First-principles data

Calculations on Nb1 Pt4 S6 Se4 [P3m1, no. 156] (+0.8% uniaxial strain along [11-20]) with r2SCAN+rVV10 yield an average DOS within approximately ±0.4 eV of the Fermi level of 0.204 states/eV per atom, a strain energy of 0.554 meV/atom and a σ (uniaxial, tension positive) of 1.101 GPa.